disilicon carbide (100) surface (Imm2, orthorhombic), 6.5 Å thick layer by PBE → electron affinity 4.8 eV
TiW (Cmmm, orthorhombic), Mn dopant on a Ti site, 1/16 substitution by MACE-MPA-0 (machine-learned potential) → ΔE_sub -0.3 eV
ordered Hg0.25Zn0.75S (P3m1, trigonal), neutral S vacancy defect (site 6 of 8), 48-atom supercell by PBEsol → theoretical maximum bandgap in the neighbourhood of the Fermi energy 0.848 eV, theoretical energy of the lowest unoccupied state relative to the highest occupied state 0.848 eV
Cs6O2ICl (P-6m2) by SevenNet-l3i5 (machine-learned potential) (remark: doubtful: the cell and its end members may not have kept one structure) → mixing energy relative to Cs3OI and Cs3OCl in the P63/mmc structure 3.756 meV/atom
Ga3AsBi2 (Imm2) by PBE+D4 (remark: doubtful) → electronic density of states near the Fermi level (within about 0.2 eV) 0.058 states/eV per atom
HfZrGe2O8 (I-4) by PBEsol (remark: doubtful) → harmonic mean of the directional hole effective masses 1.431 m_0
NbW2MoS8 (P3m1), neutral S vacancy (site 7 of 8), 36-atom cell, from the pure elements by r²SCAN+D3(BJ) → ΔE_f 3.4 eV
thallium vanadium sulfide (I-43m, cubic), I dopant on a S site, 1/16 substitution by MACE-MPA-0 (machine-learned potential) → ΔE_sub 0.2 eV
GaAl2As2P (010) surface (Cm, monoclinic), 8.0 Å thick layer by HSE06@PBE → E_vac − E_VBM 5.8 eV
Cd2Zn2S3Te (11-20) surface (P3m1, trigonal), 10.1 Å thick layer by r²SCAN → theoretical E_g (direct) 1.630 eV
Pb5Se4Te (R-3m) by PBEsol (remark: doubtful: the gap is so narrow that the bands may be inverted) → electron effective mass m* 0.11 m_0
MgGe2Br6 (P-3m1, trigonal), neutral Mg antisite on the Ge site, 36-atom supercell by PBE → theoretical maximum bandgap in the neighbourhood of the Fermi energy 2.435 eV, theoretical energy of the lowest unoccupied state relative to the highest occupied state 2.435 eV
W2Mo2Se3Te5 (P3m1) by rev-vdW-DF2 → theoretical maximum bandgap in the neighbourhood of the Fermi energy 0.255 eV, theoretical energy of the lowest unoccupied state relative to the highest occupied state 0.255 eV
HfZr2Se6 (P-3m1, trigonal), Nb dopant on a Zr site, with 25% niobium by r²SCAN (remark: doubtful: the moment doesn't fit the electron count, so bands are partly filled on this k-mesh) → net spin magnetic moment per cell 0.795 μB, largest on-site spin moment 0.618 μB
Ca3ZnCu2O6 (P2/m, monoclinic), neutral O vacancy defect (site 4 of 4), 24-atom simulation cell, with respect to the elemental phases by r²SCAN → ΔE_f 2.7 eV
herzenbergite (tin monosulfide), (110) facet, 5.7 Å thick layer by MS2 → surface energy per unit area 0.5 J/m2
SnSi5C6 (P3m1, trigonal), neutral C self-interstitial, 36-atom supercell by PBE → maximum atomic displacement in the host lattice 0.609 angstrom
Bi2Sb2SeTe5, neutral Te antisite on the Bi site (next to 1 Se and 5 Te) in a sheet, 20-atom supercell by r²SCAN (remark: doubtful) → net spin magnetic moment per cell 0.111 μB, largest on-site spin moment 0.033 μB
InGa2Bi3 (P3m1, trigonal) by PBE+D3(BJ) (remark: doubtful) → electronic density of states near the Fermi level (within about 0.4 eV) 0.157 states/eV per atom
In4GaAs4Sb (Cm, monoclinic), neutral As antisite on the In site (site 2 of 4), 30-atom simulation cell, with respect to the elemental phases by r²SCAN+D3(BJ) (remark: doubtful: it includes the strain energy of another functional's geometry) → ΔE_f 2.1 eV
HfPt2SSe5 (Cm), sheet, 2 layers by vdW-DF-C09 (remark: doubtful: the cells may differ in a second way, such as a distortion that only some of them made, so their differences needn't come from the stated change) → electron affinity 4.9 eV
bcc iron (001) surface, 5.7 Å thick layer by r²SCAN → magnetic moment 3.0 μB/atom
HfZrTiN3 (P3m1), Pb substituting for Hf, 1 in 4 by r²SCAN → a 3.218 angstrom, unit-cell edge length c 7.733 angstrom, mean dopant-site bond length (CN = 6) 2.433 angstrom, volumetric strain based on volume per atom 4.386 %
rubidium graphite (10-10) surface (P6/mmm, hexagonal), 12.8 Å thick layer by LDA → ⟨d_NN⟩ 1.592 angstrom, geometric slab thickness excluding atomic radii 13.55 angstrom, shortest interatomic distance 1.418 angstrom